First-principles data

compound; symmetry; system; functional; remark; result
rhombohedral ordered Sn0.4Si0.2Ge0.4; R3m; -; HSE06; -; volume 27.0 Å³/atom
tetragonal Bi2OS2; P4/nmm; +1% biaxial strain in the (001) plane; r2SCAN+D3(BJ); without LO-TO splitting; top optical phonon 477 cm-1
LiNaAl2S4; I-4; -; evGW@r2SCAN; -; calculated band gap 6.29 eV
tetragonal RuAu intermetallic; P4/nmm; -; HISS; without LO-TO splitting; top optical phonon 275 cm-1